an O vacancy near the interface of SiO2 on Si(001) (1.3 Å into the amorphous SiO2 from interface 1, total charge +1, reaction: Si-H-Si → Si-Si + H on a nearby anion) was studied in HSE06 + transition-state theory with a kT/h prefactor (remark: one path at one site in one model; the products have a lower arrangement; not checked against measurements), where its log10 of the zero-point-corrected reverse rate per second (at 125 °C) equals -4.6 and its log10 of the zero-point-corrected reverse rate per second (at 400 °C) equals 2.8.
Within RPBE + transition-state theory with a kT/h prefactor, DB_In (back bonds to 2 P + 1 O) near the Al2O3/InP interface on the In-terminated (001) face of InP (0.4 Å into the InP from interface 2, the lower cation-terminated (001) face of InP against Al2O3, total charge 0, reaction: In• + H2O → In-OH + H) (remark: one path at one site in one model; the released atom ends up bonded, not free; the products have a lower arrangement; not checked against measurements) is found to have a log10 of the zero-point-corrected reverse rate per second (at 125 °C) of 9.2 and a log10 of the zero-point-corrected reverse rate per second (at 400 °C) of 10.9.
an N dangling bond (backed by two Si) near the interface of nitrided SiO2 on Si0.75Ge0.25(110) strained to Si (0.3 Å into the amorphous SiO2 from interface 2, total charge 0, reaction: N• + H2 → N-H + H) was studied in RPBE + transition-state theory with a kT/h prefactor (remark: one path at one site in one model; the released atom ends up bonded, not free; not checked against measurements), where its log10 of the zero-point-corrected reverse rate per second (at 125 °C) equals -5.6 and its log10 of the zero-point-corrected reverse rate per second (at 400 °C) equals 2.2.
a Ga dangling bond (backed by two As and one O) near the interface of Al2O3 on cation-terminated In0.5Ga0.5As(001) (0.5 Å into the In0.5Ga0.5As from interface 2, the lower cation-terminated (001) face of In0.5Ga0.5As against Al2O3, total charge 0, reaction: Ga• + H2O → Ga-OH + H) was studied in r2SCAN + transition-state theory with a kT/h prefactor (remark: one path at one site in one model; the released atom ends up bonded, not free; the products have a lower arrangement; not checked against measurements), where its log10 of the zero-point-corrected reverse rate per second (at 125 °C) equals 10.5 and its log10 of the zero-point-corrected reverse rate per second (at 400 °C) equals 11.7.
an O vacancy near the interface of amorphous HfO2 on amorphous InGaZn4O7 (1.8 Å into the amorphous HfO2 from interface 1, total charge 0, reaction: the O vacancy + H2 → 2 H on its cations) was studied in HSE06 + transition-state theory with a kT/h prefactor (remark: one path at one site in one model; may include a change elsewhere in the stack; not checked against measurements), where its log10 of the zero-point-corrected reverse rate per second (at 125 °C) equals -7.0 and its log10 of the zero-point-corrected reverse rate per second (at 400 °C) equals 1.4.
O vacancy near the amorphous Al2O3/amorphous SiO2 interface (2.6 Å into the amorphous Al2O3 from interface 1, total charge +1, reaction: H in the O vacancy → the vacancy + H on a nearby anion) was studied in r2SCAN + transition-state theory with a kT/h prefactor (remark: one path at one site in one model; the products have a lower arrangement; not checked against measurements), where its log10 of the zero-point-corrected reverse rate per second (at 125 °C) equals 8.8 and its log10 of the zero-point-corrected reverse rate per second (at 400 °C) equals 10.7.
a near-interface Si dangling bond with two C and one N back-bonds at nitrided SiO2 on 4H-SiC(11-20) (0.6 Å into the 4H-SiC from interface 1, total charge 0, reaction: Si• + HCl → Si-Cl + H) was studied in HSE06 + transition-state theory with a kT/h prefactor (remark: one path at one site in one model; the products have a lower arrangement; not checked against measurements), where its log10 of the zero-point-corrected reverse rate per second (at 125 °C) equals 6.3 and its log10 of the zero-point-corrected reverse rate per second (at 400 °C) equals 9.3.
a Si dangling bond (backed by two N and one O) near the interface of Si4O5N2 on Si(001) (1.9 Å into the amorphous Si4O5N2 from interface 1, total charge 0, reaction: Si• + H2O → Si-OH + H) was studied in HSE06 + transition-state theory with a kT/h prefactor (remark: one path at one site in one model; an end point may not be fully relaxed; more than one step, with one saddle converged; not checked against measurements), where its log10 of the zero-point-corrected reverse rate per second (at 125 °C) equals 3.6 and its log10 of the zero-point-corrected reverse rate per second (at 400 °C) equals 7.7.
normal O site near the interface of an amorphous Al2O3 film on amorphous InGaZnO4 (3.2 Å into the amorphous Al2O3 from interface 1, total charge +1, reaction: O-H → H on another O, sought towards the channel's middle) was studied in r2SCAN + transition-state theory with a kT/h prefactor (remark: one path at one site in one model; the products have a lower arrangement; not checked against measurements), where its log10 of the zero-point-corrected reverse rate per second (at 125 °C) equals 5.6 and its log10 of the zero-point-corrected reverse rate per second (at 400 °C) equals 8.8.
Within r2SCAN + transition-state theory with a kT/h prefactor, V_O near the m-HfO2(001)/a-SiO2 interface (6.0 Å into the amorphous SiO2 from interface 1, total charge 0, reaction: Si-Si + a free H atom → Si• + H-Si, or a bridge of H) (remark: one path at one site in one model; not checked against measurements) is found to have a log10 of the zero-point-corrected reverse rate per second (at 125 °C) of 5.9 and a log10 of the zero-point-corrected reverse rate per second (at 400 °C) of 9.0.
normal O site near the interface of an amorphous SiO2 film on amorphous InGaZnO4 (6.4 Å into the amorphous InGaZnO4 from interface 1, total charge +1, reaction: O-H → H on another O, sought towards the channel's middle) was studied in r2SCAN + transition-state theory with a kT/h prefactor (remark: one path at one site in one model; not checked against measurements), where its log10 of the zero-point-corrected reverse rate per second (at 125 °C) equals 10.9 and its log10 of the zero-point-corrected reverse rate per second (at 400 °C) equals 12.0.
Within r2SCAN + transition-state theory with a kT/h prefactor, a Si dangling bond with two Ge back bonds and one O back bond near the interface between a HfO2/SiO2 stack and Si0.75Ge0.25(001) strained to the Si lattice constant (0.4 Å into the Si0.75Ge0.25 from interface 4, the lower (001) face of Si0.75Ge0.25 against SiO2, total charge 0, reaction: Si-H + H′2 → Si-H′ + HH′) (remark: one path at one site in one model; the same calculation in HSE06 missed its lab check) is found to have a log10 of the zero-point-corrected reverse rate per second (at 125 °C) of -16.3 and a log10 of the zero-point-corrected reverse rate per second (at 400 °C) of -4.2.
Within RPBE + transition-state theory with a kT/h prefactor, an N dangling bond (backed by two Si) near the interface of Si3N4 on the polar faces of GaN (4.8 Å into the amorphous Si3N4 from interface 2, the N face, (000-1), of GaN against Si3N4, total charge 0, reaction: N• + H2 → N-H + H) (remark: one path at one site in one model; not checked against measurements) is found to have a log10 of the zero-point-corrected reverse rate per second (at 125 °C) of 9.2 and a log10 of the zero-point-corrected reverse rate per second (at 400 °C) of 11.0.
Within HSE06 + transition-state theory with a kT/h prefactor, a Ge dangling bond backed by two Si and one Ge near the interface of SiO2 on relaxed Si0.25Ge0.75(001) (0.9 Å into the Si0.25Ge0.75 from interface 1, total charge +1, reaction: Ge-H + H on an anion → bare Ge + H2) (remark: one path at one site in one model; this method missed its lab check) is found to have a log10 of the zero-point-corrected reverse rate per second (at 125 °C) of 6.6 and a log10 of the zero-point-corrected reverse rate per second (at 400 °C) of 9.4.
Within r2SCAN + transition-state theory with a kT/h prefactor, a Si_3≡Si• defect near the interface of the HfO2/SiO2/Si(001) stack (0.6 Å into the Si from interface 4, the lower (001) face of Si against SiO2, total charge 0, reaction: Si-H + H2O → Si-OH + H2) (remark: one path at one site in one model; an end point may not be fully relaxed; the products have a lower arrangement; not checked against measurements) is found to have a log10 of the zero-point-corrected reverse rate per second (at 125 °C) of -8.7 and a log10 of the zero-point-corrected reverse rate per second (at 400 °C) of 0.4.
Within RPBE + transition-state theory with a kT/h prefactor, a C dangling bond (backed by three Si) near the interface of Al2O3 on 4H-SiC(0001) (1.0 Å into the 4H-SiC from interface 2, the C face, (000-1), of 4H-SiC against Al2O3, total charge 0, reaction: among the atoms of C• + H2, a step that breaks C-H and Al-H and forms C-H, Al-H and Al-H) (remark: one path at one site in one model; a more direct path may be much lower; an end point may not be fully relaxed; more than one step, with one saddle converged; the same calculation in HSE06 missed its lab check) is found to have a log10 of the zero-point-corrected reverse rate per second (at 125 °C) of 2.2 and a log10 of the zero-point-corrected reverse rate per second (at 400 °C) of 6.8.